Computed values

Formula	Symmetry	System	measured	Theory	Remark	Result
hexagonal AuSrP	P6_3/mmc	Cd-for-Au substitution (Cd_Au), 1 in 8	-	r2SCAN	-	substitution energy 1.32 eV
Y2PtAl6Ge4	R-3m	neutral Pt-on-Ge antisite (7-fold site), 52-atom cell, from the pure elements	-	SOGGA11	doubtful: it includes the strain energy of another functional's geometry	formation energy -1.01 eV
Y2Sc2BBr5	C2/m	neutral Y-on-Sc antisite, 30-atom cell	-	LDA	-	density of states within about 0.4 eV of the Fermi level 0.405 states/eV per atom
anti-CdI2-type ditantalum carbide	-	Ce-for-Ta substitution (Ce_Ta), 1 in 18	-	HSE06	doubtful: it includes the strain energy of another functional's geometry	substitution energy 3.22 eV
rutile ruthenium oxide	-	-	bulk modulus 270 GPa (rutile, K' assumed 4)	HSE06	-	bulk modulus 302 GPa
tetragonal Fe3Al (triiron aluminide)	P4/mmm	-	-	PBEsol	-	lattice constant a 2.939 Å; lattice constant c 5.350 Å
BaRh2In	P63/mmc	(10-10) surface, 8.0 Å film	-	BEEF-vdW	doubtful: it includes the strain energy of another functional's geometry	surface energy 1.14 J/m2
tetragonal KBH4 (potassium tetrahydroborate)	P4_2/nmc	(001) surface plane, 16.3 Å film	-	LDA	-	electron affinity 1.31 eV
tetragonal AlPtRuTi	P4mm	Sc-for-Ti substitution (Sc_Ti), 1 in 8	-	LDA	-	density of states within about 0.4 eV of the Fermi level 0.533 states/eV per atom
Y2Pt4InAl	-	(10-10) film, about 8 Å thick, with Co for the outermost Pt	-	MS0	-	calculated band gap 0.00 eV
orthorhombic Co5Ta (100)	Cmmm	3.6 Å film	-	r²SCAN+rVV10	-	density of states within about 0.2 eV of the Fermi level 0.882 states/eV per atom; largest spin moment on one atom 1.891 μB
monoclinic Ga4SiO8 (110)	C2/m	8.5 Å film	-	TM	doubtful: it includes the strain energy of another functional's geometry	surface energy 1.38 J/m2
cubic GaAgScLa	F-43m	-	-	PET-MAD-S 1.6 (machine-learned potential)	-	elastic constant C11 80.94 GPa; elastic constant C12 55.08 GPa; elastic constant C44 -2.55 GPa
double perovskite ReLa2LiO6	-	neutral O-site vacancy (V_O) (site 2 of 3), 40-atom cell, from the pure elements	-	HSE06	doubtful: it includes the strain energy of another functional's geometry	formation energy 4.72 eV
CoAgCu5	P1	Fe substituting for Cu (next to 1 Ag, 1 Co and 10 Cu), 1 in 20	-	HSE06	-	density of states within about 0.4 eV of the Fermi level 0.259 states/eV per atom; spin polarisation near the Fermi level -5.95 %; net spin moment of the cell 3.371 μB; largest spin moment on one atom 3.409 μB
rhombohedral Al8ZrB18	R-3m	far pair	-	r2SCAN	-	lattice constant a 9.013 Å; lattice constant c 20.10 Å; shortest distance between the two Zr atoms 5.204 Å
orthorhombic ordered In0.125Ga0.625Al0.25N	C222	neutral In interstitial (In_i), 32-atom cell, from the pure elements	-	HSE06	doubtful: it includes the strain energy of another functional's geometry	formation energy 10.13 eV
monoclinic BiCuO2 (010)	C2/m	3.6 Å film	-	AM05	-	electron affinity 3.08 eV
orthorhombic FeAsO4 (iron(III) arsenate)	Pmn2_1	(100) surface plane, 8.7 Å film	-	PBEsol+U	not the ground state; doubtful: it includes the strain energy of another functional's geometry	surface energy 0.75 J/m2
tetragonal PdLaSi	I4_1md	-	-	r2SCAN	-	formation energy -1.00 eV/atom
trigonal Sn2TaS3Se3	P3m1	-	-	r²SCAN+D3(BJ)	-	density of states within about 0.4 eV of the Fermi level 0.240 states/eV per atom
orthorhombic Sr2CuO3 (distrontium copper trioxide)	Immm	-	-	mTASK	-	density of states within about 0.4 eV of the Fermi level 0.112 states/eV per atom
cubic BiTa3Cs4O12	Im-3m	-	-	MACE-MPA-0 (machine-learned potential)	-	formation energy -2.19 eV/atom
PbSnTe2	P21/m	-	-	r²SCAN+rVV10	-	volume 33.1 Å³/atom
orthorhombic Ni4Pd2FeMn	Pmm2	-	-	r2SCAN	-	lattice constant a 3.646 Å; lattice constant b 3.673 Å; lattice constant c 7.324 Å
monoclinic ordered InGaS0.5Te2.5	Cm	-	-	HSE06	-	calculated widest gap near the Fermi level 0.622 eV; calculated gap between filled and empty levels 0.622 eV
tetragonal Ru2USi2 (100)	I4/mmm	4.1 Å film	-	r2SCAN	not the ground state; doubtful: this method may have relaxed the cell to another structure than the given one	surface energy 2.13 J/m2
Ba2PdZn3Ga4	P-4m2	neutral Pd-on-Zn antisite (4-fold site), 30-atom cell, from the pure elements	-	PBEsol	-	formation energy -0.84 eV
Ti3Se	Pm-3n	-	-	PET-OMat-S (machine-learned potential)	-	bulk modulus 100 GPa
orthorhombic AlCuSSe	I2_12_12_1	Ga-for-Al substitution (Ga_Al), 1 in 8	-	HSE06	-	calculated widest gap near the Fermi level 2.483 eV; calculated gap between filled and empty levels 2.483 eV
C15 V2Ta	Fd-3m	Pt-for-vanadium substitution (Pt_V), 1 in 16	-	r²SCAN+rVV10	-	density of states within about 0.4 eV of the Fermi level 0.663 states/eV per atom
triclinic Ga2ZnS2Te2	P1	-	-	r2SCAN	-	shear modulus (Hill average) 25.84 GPa; Young's modulus (Hill average) 64.50 GPa; Poisson's ratio (Hill average) 0.248; longitudinal speed of sound in a polycrystal 3.992 km/s; transverse speed of sound in a polycrystal 2.312 km/s; elastic Debye temperature 258.8 K